| Formula | Symmetry | Functional | Remark | Result |
|---|---|---|---|---|
| hexagonal AgSiTm | P-62m, No. 189 | r2SCAN+SOC | The undoped crystal's own electrons and holes change the coefficient by 10 μV/K or more up to 10²¹ per cm³ at 300 K, up to 10²¹ at 600 K and up to 10²¹ at 900 K, and the second set's often at heavier doping and lower temperature too. Those values, of which some even have their sign reversed, hang on the overlap, and on giving electrons and holes the same relaxation time. r2SCAN can close a real gap. In the DFT code and without spin-orbit coupling, HSE06 gives these bands no gap | intrinsic carrier density at room temperature 3e+20 per cm³; intrinsic carrier density at 600 K 3.6e+20 per cm³; intrinsic carrier density at 900 K 4.5e+20 per cm³ |
| orthorhombic As3Rb2 | Fmmm, No. 69 | HSE06+SOC | - | intrinsic carrier density at 600 K 1.3e+16 per cm³; intrinsic carrier density at 900 K 6.1e+17 per cm³ |
| rhombohedral LaO2Y | R-3m, No. 166 | HSE06+SOC | - | intrinsic carrier density at room temperature 1e+20 per cm³; intrinsic carrier density at 600 K 2e+20 per cm³; intrinsic carrier density at 900 K 3.4e+20 per cm³ |
| Ca3Pb | Pm-3m | r2SCAN+SOC | The undoped crystal's own electrons and holes change the coefficient by 10 μV/K or more up to 10²⁰ per cm³ at 300 K, up to 10²¹ at 600 K and up to 10²¹ at 900 K, and the second set's often at heavier doping and lower temperature too. Those values, of which some even have their sign reversed, hang on the overlap, and on giving electrons and holes the same relaxation time. r2SCAN can close a real gap. HSE06 gives these bands no gap | intrinsic carrier density at room temperature 1.4e+20 per cm³; intrinsic carrier density at 600 K 1.9e+20 per cm³; intrinsic carrier density at 900 K 2.9e+20 per cm³ |
| orthorhombic BCoMo | Pnma, No. 62 | r2SCAN+SOC | The undoped crystal's own electrons and holes change the coefficient by 10 μV/K or more up to 10²¹ per cm³ at 300 K, up to 10²¹ at 600 K and up to 10²¹ at 900 K, and the second set's often at heavier doping and lower temperature too. Those values hang on the overlap, and on giving electrons and holes the same relaxation time. r2SCAN can close a real gap. HSE06 gives these bands no gap | intrinsic carrier density at room temperature 1.2e+21 per cm³; intrinsic carrier density at 600 K 1.6e+21 per cm³; intrinsic carrier density at 900 K 2.2e+21 per cm³ |
| rhombohedral CuGePS | R3m, No. 160 | r2SCAN+SOC | The undoped crystal's own electrons and holes change the coefficient by 10 μV/K or more up to 10¹⁹ per cm³ at 300 K, up to 10²⁰ at 600 K and up to 10²⁰ at 900 K, and the second set's often at heavier doping and lower temperature too. Those values, of which some even have their sign reversed, hang on the gap, and on giving electrons and holes the same relaxation time. r2SCAN usually makes a gap too narrow. HSE06 gives these bands a gap of 0.63 eV | intrinsic carrier density at room temperature 9.7e+18 per cm³; intrinsic carrier density at 600 K 4.2e+19 per cm³; intrinsic carrier density at 900 K 9.5e+19 per cm³ |
| orthorhombic Cu2KNbS4 | Ama2, No. 40 | r2SCAN+SOC | - | intrinsic carrier density at 900 K 4.5e+15 per cm³ |
| hexagonal BiCaCu | P63/mmc, No. 194 | r2SCAN+SOC | The undoped crystal's own electrons and holes change the coefficient by 10 μV/K or more up to 10²⁰ per cm³ at 300 K, up to 10²⁰ at 600 K and up to 10²⁰ at 900 K, and the second set's often at heavier doping and lower temperature too. Those values, of which some even have their sign reversed, hang on the overlap, and on giving electrons and holes the same relaxation time. r2SCAN can close a real gap | intrinsic carrier density at room temperature 9.7e+19 per cm³; intrinsic carrier density at 600 K 1.2e+20 per cm³; intrinsic carrier density at 900 K 1.6e+20 per cm³ |
| hexagonal BPt2Y | P6222, No. 180 | r2SCAN+SOC | The undoped crystal's own electrons and holes change the coefficient by 10 μV/K or more up to 10²¹ per cm³ at 300 K, up to 10²¹ at 600 K and up to 10²¹ at 900 K, and the second set's often at heavier doping and lower temperature too. Those values, of which some even have their sign reversed, hang on the overlap, and on giving electrons and holes the same relaxation time. r2SCAN can close a real gap. HSE06 gives these bands no gap | intrinsic carrier density at room temperature 4.9e+20 per cm³; intrinsic carrier density at 600 K 5.9e+20 per cm³; intrinsic carrier density at 900 K 7.2e+20 per cm³ |
| orthorhombic Ag2HgI2S | Cmc21, No. 36 | r2SCAN+SOC | - | intrinsic carrier density at 900 K 2.2e+15 per cm³ |
| Ba5Bi2O2 | C2/m | HSE06+SOC | - | intrinsic carrier density at 600 K 3.1e+15 per cm³; intrinsic carrier density at 900 K 2.5e+17 per cm³ |
| orthorhombic CaGe2Pt | Immm, No. 71 | r2SCAN+SOC | The undoped crystal's own electrons and holes change the coefficient by 10 μV/K or more up to 10²¹ per cm³ at 300 K, up to 10²¹ at 600 K and up to 10²¹ at 900 K, and the second set's often at heavier doping and lower temperature too. Those values, of which some even have their sign reversed, hang on the overlap, and on giving electrons and holes the same relaxation time. HSE06 gives these bands no gap | intrinsic carrier density at room temperature 3.9e+21 per cm³; intrinsic carrier density at 600 K 3.9e+21 per cm³; intrinsic carrier density at 900 K 3.9e+21 per cm³ |
| orthorhombic B2Rh2Sr | Fddd, No. 70 | HSE06+SOC | - | intrinsic carrier density at room temperature 5e+20 per cm³; intrinsic carrier density at 600 K 5.7e+20 per cm³; intrinsic carrier density at 900 K 6.7e+20 per cm³ |
| monoclinic KSe3 | C2, No. 5 | r2SCAN+SOC | The undoped crystal's own electrons and holes change the coefficient by 10 μV/K or more up to 10¹⁸ per cm³ at 600 K and up to 10¹⁹ at 900 K, and the second set's often at heavier doping and lower temperature too. Those values, of which some even have their sign reversed, hang on the gap, and on giving electrons and holes the same relaxation time. r2SCAN usually makes a gap too narrow. HSE06 gives these bands a gap of 1.12 eV | intrinsic carrier density at room temperature 9.1e+13 per cm³; intrinsic carrier density at 600 K 1.7e+17 per cm³; intrinsic carrier density at 900 K 3e+18 per cm³ |
| orthorhombic CuFS2 | C2221, No. 20 | r2SCAN+SOC | The undoped crystal's own electrons and holes change the coefficient by 10 μV/K or more up to 10²¹ per cm³ at 300 K, up to 10²¹ at 600 K and up to 10²¹ at 900 K, and the second set's often at heavier doping and lower temperature too. Those values, of which some even have their sign reversed, hang on the overlap, and on giving electrons and holes the same relaxation time. r2SCAN can close a real gap. HSE06 gives these bands no gap | intrinsic carrier density at room temperature 8.9e+20 per cm³; intrinsic carrier density at 600 K 9.2e+20 per cm³; intrinsic carrier density at 900 K 9.7e+20 per cm³ |
| monoclinic In3ScSe6Y2 | C2/m, No. 12 | r2SCAN+SOC | The undoped crystal's own electrons and holes change the coefficient by 10 μV/K or more up to 10¹⁸ per cm³ at 900 K, and the second set's often at heavier doping and lower temperature too. Those values hang on the gap, and on giving electrons and holes the same relaxation time. r2SCAN usually makes a gap too narrow. HSE06 gives these bands a gap of 0.95 eV | intrinsic carrier density at 600 K 1.2e+17 per cm³; intrinsic carrier density at 900 K 1.9e+18 per cm³ |